Simulation summary

| formula | space group | case | theory | remark | result |
|---|---|---|---|---|---|
| Sc5In3N8 | Cmmm | neutral F interstitial, 32-atom cell, from the pure elements | HSE06 | doubtful: it includes the strain energy of another functional's geometry | formation energy 2.19 eV |
| cubic CuMgPtSc | F-43m | palladium substitutional on platinum (Pd_Pt), 1 in every 8 substituted | GGA-PBEsol | - | electronic DOS in a window of about ±0.4 eV centered on the Fermi energy 0.570 states/eV per atom |
| AgAl2Cu2 | P4/m | - | SCAN+rVV10 | - | electronic DOS in a window of about ±0.4 eV centered on the Fermi energy 0.196 states/eV per atom |
| rhombohedral BaInIrZn | R3m | - | vdW-DF3-opt2 | - | electronic DOS in a window of about ±0.4 eV centered on the Fermi energy 0.582 states/eV per atom |
| monoclinic C6Ti3V2Zr | C2/m | iron substitutional on vanadium (Fe_V), 1 in every 6 substituted | GGA-PBEsol | - | electronic DOS in a window of about ±0.4 eV centered on the Fermi energy 0.356 states/eV per atom; spin polarization near the Fermi level -7.46 %; maximum local spin moment 0.553 μB |
| CaAlF6 | Fm-3m | (001) surface, 4.0 Å film | r²SCAN | - | electronic DOS in a window of about ±0.2 eV centered on the Fermi energy 1.611 states/eV per atom |
| monoclinic GaLa2Pt(010) surface | P21/m | 8.6 Å thick layer | r²SCAN | - | electronic DOS in a window of about ±0.2 eV centered on the Fermi energy 0.987 states/eV per atom |
| orthorhombic Cl3IPdRb2(110) surface | Amm2 | 4.1 Å thick layer | HSE06 | - | calculated bandgap 3.22 eV |